r2SCAN predicts that an O atom (bonded to 2 In and 1 Zn; 3.70 Å from the defect) at an O vacancy holding one H (charge +1; as H on metal; the missing O was bonded to 3 In; nearest metals In at 2.0 Å, In at 2.1 Å, In at 2.3 Å, Zn at 3.1 Å and In at 3.1 Å) in amorphous InGaZnO4 (remark: such values missed their lab check; a learned potential made the glass) has a quadrupole coupling C_Q of ¹⁷O of 3.17 MHz and a field-gradient asymmetry η of 0.16.

LAK on r2SCAN geometries predicts that an O atom (bonded to 2 In and 2 Ga; 3.89 Å from the defect) at interstitial H (charge +1; as a hydroxyl; nearest metals In at 2.6 Å, Ga at 2.6 Å, In at 2.7 Å, Ga at 2.8 Å and In at 2.8 Å) in amorphous In-Ga-Zn oxide (In:Ga:Zn = 2:1:1) (remark: such values missed their lab check; a learned potential made the glass) has a quadrupole coupling C_Q of ¹⁷O of 1.96 MHz.

r2SCAN predicts that an O atom (bonded to 4 Zn; 3.06 Å from the defect) at interstitial H (charge -1; as H on metal; nearest metals Ga at 1.6 Å, Zn at 2.1 Å, Zn at 3.0 Å, In at 3.2 Å and Zn at 3.3 Å) in a-InGaZnO (In:Ga:Zn = 1:1:2) (remark: such values missed their lab check; a learned potential made the glass; usually not the lowest form at this charge; includes a lasting rearrangement of the glass; the sign means little, as η is near 1) has a quadrupole coupling C_Q of ¹⁷O of 1.14 MHz and a field-gradient asymmetry η of 0.92.

r2SCAN with semicore states gives an O atom (bonded to 2 In, 1 Ga and 1 Zn at 2.12 to 2.20 Å) in a-InGaZnO (In:Ga:Zn = 4:1:1) (quenched sample no. 2, free of defects) (remark: such values missed their lab check; a learned potential made the glass; the sign means little, as η is near 1) a quadrupole coupling C_Q of ¹⁷O of 1.67 MHz.

HSE06 on r2SCAN geometries gives an O atom (bonded to 2 In and 1 Ga; 2.92 Å from the defect) at an O vacancy (charge +2; the missing O was bonded to 2 In and 1 Ga; nearest metals In at 2.4 Å, Ga at 2.6 Å, Ga at 2.8 Å, In at 3.0 Å and Ga at 3.2 Å) in a-InGaZnO (In:Ga:Zn = 1:2:1) (remark: such values missed their lab check; a learned potential made the glass) a quadrupole coupling C_Q of ¹⁷O of 5.19 MHz.

HSE06 on r2SCAN geometries predicts that an O atom (bonded to 4 In; 3.30 Å from the defect) at interstitial H (charge -1; as H on metal; nearest metals In at 1.9 Å, In at 1.9 Å, In at 2.6 Å, In at 2.6 Å and In at 3.8 Å) in a-In$_{2}$O$_{3}$ (remark: such values missed their lab check; a learned potential made the glass; usually not the lowest form at this charge) has a quadrupole coupling C_Q of ¹⁷O of 1.32 MHz.

HSE06 on r2SCAN geometries predicts that an O atom (bonded to 3 Ga; 2.70 Å from the defect) at an O vacancy holding one H (charge +1; as H on metal; the missing O was bonded to 3 Ga; nearest metals Ga at 1.7 Å, Ga at 2.0 Å, Ga at 2.2 Å, Ga at 3.5 Å and Ga at 3.5 Å) in a-InGaZnO (In:Ga:Zn = 1:3:2) (remark: such values missed their lab check; a learned potential made the glass; the sign means little, as η is near 1) has a quadrupole coupling C_Q of ¹⁷O of 3.81 MHz.

LAK on r2SCAN geometries gives an O atom (bonded to 2 In and 2 Zn; 3.27 Å from the defect) at interstitial H (charge -1; as a hydroxyl; nearest metals In at 2.5 Å, In at 2.6 Å, Zn at 2.6 Å, Zn at 2.7 Å and In at 2.9 Å) in a-InGaZnO (In:Ga:Zn = 5:1:6) (remark: such values missed their lab check; a learned potential made the glass; it may ionize in a larger cell; metals trap two of the electrons, and in HSE06 such forms are almost never as stable as charge +1; includes a lasting rearrangement of the glass) a quadrupole coupling C_Q of ¹⁷O of -2.89 MHz.